Ca in 250 nm of Ga18In18N36, doped to 1e18 cm⁻³ / drift-diffusion with HSE06 capture coefficients and PBE+U band edges corrected to HSE06 / open circuit voltage (Voc): 1.21 V
tetragonal BaAgAs [P4/nmm, No. 129] / r²SCAN / magnetic moment: 0.00 Bohr magnetons per atom
rhombohedral Pb3Ta4O13 [R3m, No. 160] / r²SCAN / cell volume per atom: 14.8 Å³ per atom
TlCdCl3 [Cmcm] / r2SCAN+rVV10 / magnetic moment: 0.00 Bohr magnetons per atom
tetragonal ZrSi2PoO8 [I-4m2, No. 119] / r²SCAN / magnetic moment: 0.00 Bohr magnetons per atom
Ir3Zn/Ir(111) (ε = +2%, T = 250 °C) / our DFT code (PBE) / d-band centre (εd): -2.00 eV / lowest exchange energy Eex with the second layer: -0.43 eV / E_ads,CO: -2.15 eV / metal–adsorbate stretching frequency of CO adsorbed atop: 514 cm⁻¹ / C–O stretching wavenumber of CO adsorbed at a top site: 2028 cm⁻¹
cubic AcMg3 [Fm-3m, No. 225] / GGA-PBE / magnetic moment: 0.00 Bohr magnetons per atom
tetragonal CaPd5 [P4/mmm, No. 123] / r²SCAN (remark: the magnetic order is undecided) / largest local moment: 0.27 Bohr magnetons / saturation magnetization: 0.07 T / magnitude of the spin polarisation P at the Fermi energy: 28 % / lowest energy among non-FM spin configurations, referenced to FM: 0.0 meV per magnetic atom
monoclinic ordered NbSe0.5S1.5 [Pm, No. 6] / r2SCAN+rVV10 / E_f: -1.17 eV atom⁻¹
3-fold coordinated VO with a neighboring Sn atom in HfO2 for Δμ(O) = −1 eV / VASP (PBEsol, Makov-Payne) / thermal depth of the first trapped electron: 1.80 eV / structural relaxation energy associated with the first electron: 1.35 eV / effective electron correlation energy U: -0.512 eV / binding energy Eb: 0.393 eV
cubic K2Mg2(SO4)3 [P2_13, No. 198] / NEVPT2 / Ni²⁺ ³A_2 → ³T_2 transition energy: 0.82 eV / d–d excitation energy to the ³T_1(F) state of nickel(II): 1.40 eV / Ni²⁺ ³T_1(P) band position: 3.09 eV
rhombohedral Mg3AlP3 [R3m, No. 160] / r²SCAN / E_f: -0.72 eV atom⁻¹
LiAgO2 [I4122], (100) surface / r2SCAN+rVV10 / surface formation energy: 1.29 J/m^2
GaN: GaN with 4 H added, structure 38a691 / our DFT code (PBEsol) / net change in energy since the start: -4.26 eV
SrNiGe [Pnma], (001) surface, no spin / r²SCAN / work function φ: 2.59 eV
orthorhombic BaAuP [Cmcm, No. 63] / r2SCAN+rVV10 / E_f: -0.99 eV atom⁻¹
(210)-oriented cubic double perovskite Ba2ScTaO6 surface / r²SCAN / surface formation energy: 1.39 J/m^2
(0001)-oriented rhombohedral Li3Ba4SiP2 surface [R3m, No. 160] / RPBE (remark: on the first side of (0001), nearest to Si) / ETS for N2 dissociation in RPBE: 0.87 eV / RPBE dissociative adsorption energy of N2 (adjacent fragments): -1.37 eV
high-k/metal gate stack of TiN, 1.8 nm HfO2 and 0.7 nm interfacial SiO2 with 3 Zr at the cap plane, 3 atom(s) missing from the O plane and 4 missing from the contact plane / GGA-PBE / W_sep: 7.85 J/m^2
(101)-oriented tetragonal ThRh2B2C surface [I4/mmm, No. 139] / r²SCAN / work function φ: 2.98 eV
Sr2FeH6 [Fm-3m] / HSE / calculated smallest direct gap: 3.78 eV
U [Fm-3m], (111) surface / GGA-PBE / work function φ: 3.32 eV [observed: U (Cmcm): work function 3.45 eV (photoelectric)]
TiC-gated stack (high-k: 1.8 nm HfO2, IL: 0.7 nm SiO2) incorporating 3 N (O plane) and 4 Hf (contact plane) / GGA-PBEsol / W_sep: 8.60 J/m^2
RbGaMo2O8 [P-3m1] / r²SCAN / ρ: 3.81 g/cm3 / ΔE vs. competing phases: -7 meV/atom / cohesive energy Ec: 5.30 eV atom⁻¹